Calculated properties

With a search for hops corrected in HSE06 (with a learned potential, which alone relaxed some or all structures), we obtain for olivine iron(III) phosphate (ion: H, by: interstitial, directions: 3) a HSE06 hydrogen interstitial migration energy for three-dimensional diffusion of 0.99 eV.
Calculations on M'-type gadolinium orthotantalate with a search for hops corrected in HSE06 (with a learned potential, which alone relaxed some or all structures) yield a HSE06 hydrogen interstitial migration energy for three-dimensional diffusion of 1.026 eV.
Calculations on orthorhombic VSnO4 (#65) with HSE06 (on a learned potential's structures, which DFT didn't relax again where its forces were small, with any size correction from that potential's own relaxations, and in HSE06's lattice) yield a HSE06 hydrogen interstitial migration energy for three-dimensional diffusion of 1.585 eV.
With HSE06 (on a learned potential's structures, which DFT didn't relax again where its forces were small, with any size correction from that potential's own relaxations, and in HSE06's lattice), we obtain for hexagonal Nd3WO9B (#173) a HSE06 hydrogen interstitial migration energy for three-dimensional diffusion of 1.147 eV.